[DFT-HSE06] Si, Zn–vacancy pair (ZnSi–VSi), charge -1, spin 1/2, about Cs symmetry, nucleus: Si with 4 Si at 2.35 to 2.36 Å, 3.98 Å from the atom with the most spin, mean of 2 alike (remark: the isotropic part lacks core polarization): A_iso(²⁹Si) = -12.6 MHz, axial spin-dipolar term b of the ²⁹Si A-tensor (A∥ = a_iso + 2b) = -2.87 MHz
[PBEsol on HSE06 geometries] 4H-SiC, Si-site Zn (ZnSi), 4H polytype, charge 0, spin 1, on the hexagonal site of Si, about Cs symmetry, nucleus: Si with 4 C at 1.87 to 1.90 Å, 1.87 Å from the atom with the most spin (remark: the isotropic part lacks core polarization): A_iso(²⁹Si) = 6.25 MHz, axial spin-dipolar term b of the ²⁹Si A-tensor (A∥ = a_iso + 2b) = -0.56 MHz
[PBEsol on HSE06 geometries] beta-Si3N4, Si-site Au (AuSi), charge -2, spin 1/2, about C1 symmetry, nucleus: Si with 4 N at 1.67 to 1.75 Å, 3.14 Å from the atom with the most spin (remark: the isotropic part lacks core polarization): A_iso(²⁹Si) = -0.92 MHz, axial spin-dipolar term b of the ²⁹Si A-tensor (A∥ = a_iso + 2b) = -2.16 MHz